wurtzite aluminum nitride (P63mc), P(Al) defect, charge -3, spin 1/2, about C1 symmetry, nucleus: P with 1 N at 1.81 Å and 3 Al at 2.43 to 2.55 Å, part of the defect and with the most spin | PBEsol on HSE06 geometries (remark: this charge is never the stable one; the isotropic part lacks core polarization; in a test radical the isotropic part was over 25% off the all-electron value) | isotropic hfcc a(³¹P): 419 MHz | dipolar ³¹P hyperfine coupling T (A∥ = A_iso + 2T): 193 MHz
beta-silicon nitride (P63/m), P(N) defect, charge -1, spin 1/2, on the N site with 3 Si at a mean 1.74 Å, about C1 symmetry, nucleus: P with 3 Si at 2.08 to 2.18 Å, part of the defect, 2.18 Å from the atom with the most spin | DD-PBE0 on HSE06 geometries (remark: this charge is never the stable one; the isotropic part lacks core polarization) | isotropic hfcc a(³¹P): 17.9 MHz | dipolar ³¹P hyperfine coupling T (A∥ = A_iso + 2T): 2.22 MHz
ZB indium phosphide, P(i) defect, charge 0, spin 1/2, about Cs symmetry, nucleus: P with 4 In at 2.52 to 2.56 Å, 4.16 Å from the atom with the most spin, mean of 2 alike | HSE (remark: the isotropic part lacks core polarization) | isotropic hfcc a(³¹P): 26.7 MHz | dipolar ³¹P hyperfine coupling T (A∥ = A_iso + 2T): 3.75 MHz
zincblende gallium phosphide, (V(P)–V(Ga)) defect complex, charge +1, spin 1/2, about Cs symmetry, nucleus: P with 3 Ga at 2.35 Å, with the most spin | r2SCAN on HSE06 geometries (remark: the isotropic part lacks core polarization) | isotropic hfcc a(³¹P): 506 MHz | dipolar ³¹P hyperfine coupling T (A∥ = A_iso + 2T): 181 MHz
zincblende Si0.5Ge0.5 (F-43m), (V(Si)–P(Ge)) defect complex, an ordered alloy, charge 0, spin 1/2, about Cs symmetry, nucleus: P with 3 Si at 2.30 Å, part of the defect, 3.86 Å from the atom with the most spin | HSE (remark: the isotropic part lacks core polarization) | isotropic hfcc a(³¹P): 15.4 MHz | dipolar ³¹P hyperfine coupling T (A∥ = A_iso + 2T): 1.76 MHz
IGZO (P2/m), P(O) defect, Ga and Zn ordered in rows, charge 0, spin 1/2, on the O site with 2 Ga and 2 Zn at a mean 2.03 Å, about Cs symmetry, nucleus: P with 2 Ga at 2.21 Å and 2 Zn at 2.22 to 2.42 Å, part of the defect and with the most spin | PBEsol on HSE06 geometries (remark: this charge is never the stable one; the isotropic part lacks core polarization; in a test radical the isotropic part was over 25% off the all-electron value) | isotropic hfcc a(³¹P): 193 MHz | dipolar ³¹P hyperfine coupling T (A∥ = A_iso + 2T): 198 MHz
hafnon (hafnium silicate), P(Si) defect, charge 0, spin 1/2, about C2 symmetry, nucleus: P with 4 O at 1.60 to 1.68 Å, part of the defect and with the most spin | r2SCAN on HSE06 geometries (remark: this charge is never the stable one; the isotropic part lacks core polarization) | isotropic hfcc a(³¹P): 2937 MHz | dipolar ³¹P hyperfine coupling T (A∥ = A_iso + 2T): 127 MHz
α-quartz silica, (V(O)–P(Si)) defect complex, charge 0, spin 1/2, about C1 symmetry, nucleus: P with 3 O at 1.60 to 1.64 Å, part of the defect, 2.62 Å from the atom with the most spin | DD-PBE0 on HSE06 geometries (remark: the isotropic part lacks core polarization) | isotropic hfcc a(³¹P): 1739 MHz | dipolar ³¹P hyperfine coupling T (A∥ = A_iso + 2T): 91.6 MHz